First-principles data

When a CH/HfSe2 van der Waals heterostructure is calculated with HSE06 with r2SCAN's spin-orbit shift (remark: unreliable, as it has next to no gap), the computed lower sheet's gap is 1.13 eV and the computed upper sheet's gap is 4.32 eV. We ran HSE06 with r2SCAN's spin-orbit shift on a SiH/MoSe2 van der Waals heterostructure and found that its computed lower sheet's gap is 1.79 eV and its computed upper sheet's gap is 2.91 eV. When an InOCl/InSe van der Waals heterostructure is calculated with HSE06 with r2SCAN's spin-orbit shift, the computed lower sheet's gap is 2.39 eV and the computed upper sheet's gap is 4.25 eV. We ran HSE06 with r2SCAN's spin-orbit shift on a HfNCl/BiTeI van der Waals heterostructure and found that its computed lower sheet's gap is 1.17 eV and its computed upper sheet's gap is 3.37 eV. We ran HSE06 with r2SCAN's spin-orbit shift on a MoSTe/antimonene van der Waals heterostructure and found that its computed lower sheet's gap is 1.47 eV and its computed upper sheet's gap is 1.49 eV. We ran HSE06 with r2SCAN's spin-orbit shift on Bi2Te3 on phosphorene and found that its computed lower sheet's gap is 1.55 eV. We ran HSE06 with r2SCAN's spin-orbit shift on a WSSe/WSeS van der Waals heterostructure and found that its computed lower sheet's gap is 1.90 eV and its computed upper sheet's gap is 1.90 eV. We ran HSE06 with r2SCAN's spin-orbit shift on GeI2 on GeH and found that its computed lower sheet's gap is 1.95 eV and its computed upper sheet's gap is 2.66 eV. When CdBr2 on HfSSe is calculated with HSE06 with r2SCAN's spin-orbit shift, the computed lower sheet's gap is 1.41 eV and the computed upper sheet's gap is 4.38 eV. When a Mg(OH)2/HfSe2 van der Waals heterostructure is calculated with HSE06 with r2SCAN's spin-orbit shift (remark: unreliable, as it has next to no gap), the computed lower sheet's gap is 1.13 eV and the computed upper sheet's gap is 4.69 eV. When a ZrSeS/MoSe2 van der Waals heterostructure is calculated with HSE06 with r2SCAN's spin-orbit shift, the computed lower sheet's gap is 1.79 eV and the computed upper sheet's gap is 1.38 eV. We ran HSE06 with r2SCAN's spin-orbit shift on MoTe2 on PtS2 and found that its computed lower sheet's gap is 2.62 eV and its computed upper sheet's gap is 1.37 eV. We ran HSE06 with r2SCAN's spin-orbit shift on a CaI2/PtSSe van der Waals heterostructure and found that its computed lower sheet's gap is 2.11 eV and its computed upper sheet's gap is 4.65 eV. We ran HSE06 with r2SCAN's spin-orbit shift on PbFI on In2Se3-tet and found that its computed lower sheet's gap is 1.50 eV and its computed upper sheet's gap is 2.77 eV. When a Mo0.75W0.25Te2/WSeS van der Waals heterostructure is calculated with HSE06 with r2SCAN's spin-orbit shift, the computed lower sheet's gap is 1.90 eV and the computed upper sheet's gap is 1.33 eV. When a ZrS3/ZrNCl van der Waals heterostructure is calculated with HSE06 with r2SCAN's spin-orbit shift, the computed lower sheet's gap is 2.88 eV and the computed upper sheet's gap is 2.01 eV. When a ZrSeS/MoSeS van der Waals heterostructure is calculated with HSE06 with r2SCAN's spin-orbit shift, the computed lower sheet's gap is 1.94 eV and the computed upper sheet's gap is 1.38 eV. We ran HSE06 with r2SCAN's spin-orbit shift on Mo0.5W0.5Te2 on In2Se3-tet and found that its computed lower sheet's gap is 1.50 eV and its computed upper sheet's gap is 1.29 eV. When a Mo0.25W0.75Se2/MoTe2 van der Waals heterostructure is calculated with HSE06 with r2SCAN's spin-orbit shift, the computed lower sheet's gap is 1.37 eV and the computed upper sheet's gap is 1.74 eV. When MoSe2 on GaSe is calculated with HSE06 with r2SCAN's spin-orbit shift, the computed lower sheet's gap is 2.98 eV and the computed upper sheet's gap is 1.79 eV. When an InOCl/ZrS2 van der Waals heterostructure is calculated with HSE06 with r2SCAN's spin-orbit shift, the computed lower sheet's gap is 1.98 eV and the computed upper sheet's gap is 4.25 eV. We ran HSE06 with r2SCAN's spin-orbit shift on a MoSeS/WS2 van der Waals heterostructure and found that its computed lower sheet's gap is 2.04 eV and its computed upper sheet's gap is 1.94 eV. When PbBi2Te4 on SnSe2 is calculated with HSE06 with r2SCAN's spin-orbit shift, the computed lower sheet's gap is 1.45 eV. We ran HSE06 with r2SCAN's spin-orbit shift on BiClTe on PtS2 and found that its computed lower sheet's gap is 2.62 eV and its computed upper sheet's gap is 1.54 eV. When WSSe on ZrSSe is calculated with HSE06 with r2SCAN's spin-orbit shift, the computed lower sheet's gap is 1.38 eV and the computed upper sheet's gap is 1.90 eV. When a ZrS2/WSSe van der Waals heterostructure is calculated with HSE06 with r2SCAN's spin-orbit shift, the computed lower sheet's gap is 1.90 eV and the computed upper sheet's gap is 1.98 eV. When a SrFI/PtTeS van der Waals heterostructure is calculated with HSE06 with r2SCAN's spin-orbit shift, the computed lower sheet's gap is 1.23 eV and the computed upper sheet's gap is 5.42 eV. We ran HSE06 with r2SCAN's spin-orbit shift on HfNBr on GaGeTe and found that its computed lower sheet's gap is 1.58 eV and its computed upper sheet's gap is 2.97 eV. We ran HSE06 with r2SCAN's spin-orbit shift on a SnS/PtTe2 van der Waals heterostructure and found that its computed lower sheet's gap is 0.646 eV and its computed upper sheet's gap is 2.13 eV. When PtS2 on In2Se3-tet is calculated with HSE06 with r2SCAN's spin-orbit shift, the computed lower sheet's gap is 1.50 eV and the computed upper sheet's gap is 2.62 eV. When a WSe2/BiClTe van der Waals heterostructure is calculated with HSE06 with r2SCAN's spin-orbit shift, the computed lower sheet's gap is 1.54 eV and the computed upper sheet's gap is 1.72 eV. We ran HSE06 with r2SCAN's spin-orbit shift on a GeS/SnSe2 van der Waals heterostructure and found that its computed lower sheet's gap is 1.45 eV and its computed upper sheet's gap is 2.38 eV.